DD-PBE0 on HSE06 geometries gives As on Si's site next to interstitial F in alpha-quartz SiO2 (P3221) (charge -1, spin 1/2, about C1 symmetry, nucleus: Si with 4 O at 1.60 to 1.63 Å, 3.07 Å from the atom with the most spin) (remark: this charge is never the stable one) a net spin on the atom (in its Voronoi cell) of 0.005 electrons.
HSE06 on r²SCAN geometries predicts that a Zn atom (bonded to 3 O; to 4 O without the defect; 2.67 Å from the defect) at an O vacancy holding two H (charge +2; as one H on metal and a hydroxyl; the missing O was bonded to 2 In and 1 Zn; nearest metals In at 2.0 Å, In at 2.3 Å, Zn at 2.7 Å, Ga at 3.4 Å and Ga at 3.6 Å) in amorphous-phase InGaZnO4 (remark: such values missed their lab check; a learned potential made the glass; the structure isn't a minimum in HSE06) has a quadrupole coupling C_Q of ⁶⁷Zn of 51.9 MHz.